First-principles data

monoclinic ZrO2(-111) hydroxylated to 4.5 bridged OH groups/nm², surface Zr atom (bonded to 6 O, and to N of the adsorbate; 1.5 Å below the adsorbate-free surface's top heavy atom) beside intact adsorbed SiH(NMe2)3, surface coverage 0.75 nm⁻² by r²SCAN on r²SCAN+rVV10 geometries (remark: a bond of the surface opens) → Bader charge of Zr (ground state) 2.64 e, Bader charge of Zr (with the core hole, counting its charge) 2.69 e